DFT results

With r²SCAN+rVV10, we obtain for amorphous In65Hf24Zr11 oxide (remark: a learned potential made the glass) an electronic dielectric constant of 4.43 and a static dielectric constant of 18.5. Calculations on amorphous Ge39Ba37Si24 oxide with r²SCAN+rVV10 (remark: a learned potential made the glass) yield an electronic dielectric constant of 2.89 and a static dielectric constant of 9.74.